Simulation summary

LAK gives YCu2Si2 [#139] (geometry optimized at the r²SCAN level) a product ρλ of resistivity and mean free path (constant mean free path, along a) of 17.4 ×10⁻¹⁶ Ω m², a product ρλ of resistivity and mean free path (constant mean free path, along c) of 14.9 ×10⁻¹⁶ Ω m² and a product ρλ of resistivity and mean free path (constant mean free path, from the conductivity's mean over directions) of 16.5 ×10⁻¹⁶ Ω m².

r2SCAN gives silicon replacing oxygen in wurtzite zinc oxide a distance from the Si atom to its nearest neighbour, O (charge +4) of 1.65 Å, a displacement of the Si atom from the lattice site (charge +4) of 2.14 Å, a distance from the Si atom to its nearest neighbour, O (charge +2) of 1.65 Å and a displacement of the Si atom from the lattice site (charge +2) of 2.60 Å.

HSE06 predicts that interstitial Mg in YAG (Y3Al5O12) [Ia-3d] (remark: a lower state may be missing; the host's gap may be too narrow; this method missed its lab check) has a transition level above valence band (+2/+1) of 5.63 eV and a transition level below conduction band (+2/+1) of 0.66 eV.

transition-state theory on rev-vdW-DF2//r2SCAN+rVV10 predicts that the reaction O-H* + Ru(C6H6)(chd) → O-Ru(C6H6)(chd·H)* (Ru(C6H6)(chd) = (benzene)(1,3-cyclohexadiene)ruthenium) at a full inhibitor layer of acetic acid (bound by AcOH + OH* → C2H3O2* + H2O; 3.4 per nm²) on amorphous SiO2 with 4.1 OH/nm² (1.45 nm² surface unit cell, gas-phase pressure of 10 Pa) (remark: not checked against measurements; a spectator ligand has slipped on or left its metal; one patch of a glass that a learned potential made; the product can fall back, so it assumes a further step that takes 1 s; the slab has a lower form; with estimated vibrations) has a log10 of the net rate per site in s⁻¹, ignoring competing reactions (150 °C) of -25.7, a log10 of the net rate per site in s⁻¹, ignoring competing reactions (250 °C) of -23.6 and a log10 of the net rate per site in s⁻¹, ignoring competing reactions (350 °C) of -22.2.

ωB97M-V//ωB97X-D3(BJ) predicts that gaseous ZrMe4 (name: tetramethylzirconium) (remark: not checked against measurements) has a vertical ionization energy of 9.46 eV, an adiabatic ionization energy of 8.62 eV, an adiabatic electron affinity of 0.06 eV and an anion vertical detachment energy of 0.63 eV.

HSE06 ΔSCF on r2SCAN+rVV10 geometries predicts that an O atom (in C3H9HfO3; bonded to C and Hf; one of 3 alike) of the adsorbed product of the step Si-H* + Hf(OMe)4 → Si-Hf(OMe)3* + MeOH on 2×1-reconstructed Si(100) slab with both atoms of every dimer singly H-terminated (coverage 0.85 × 10¹⁴ cm⁻²) (remark: not checked against measurements; the product may have lower forms) has a core-level O 1s binding-energy shift (relative to O bonded to C and Hf in gaseous Hf(OMe)4) of -0.22 eV.

r2SCAN on r2SCAN+rVV10 geometries predicts that a C atom (bonded to 3 H and C; one of 3 alike) of intact adsorbed NEt3 on clean Ru(0001) (coverage 0.99 × 10¹⁴ cm⁻²) has a Bader charge of C (ground state) of 0.00 e and a range of the initial-state C 1s shifts over the like atoms (highest less lowest) of 0.17 eV.

transition-state theory on rev-vdW-DF2//r2SCAN+rVV10 (no better than guessing on published processes) gives the initial uptake of tetrakis(dimethylamido)hafnium after the inhibitor acetic acid (100 Pa; a layer with a one-molecule gap in each cell wherever it stays) on adsorbate-free W(110) against non-crystalline Si3N4 with 4.3 NH2 and 4.3 NH per square nanometre (gas-phase precursor at a pressure of 10 Pa) (remark: this method missed its lab check on sticking probabilities; first steps on ideal surfaces, not a film's selectivity; one patch of a glass that a learned potential made; the slab has a lower form; this approach missed its lab check on selectivity; uptake on Si3N4 may be too low; uptake on W(110) is rough) a log10 of the uptake rate on W(110) over that on Si3N4 (150 °C) of -18.8, a log10 of the uptake rate on W(110) over that on Si3N4 (250 °C) of -15.6 and a log10 of the uptake rate on W(110) over that on Si3N4 (350 °C) of -13.4.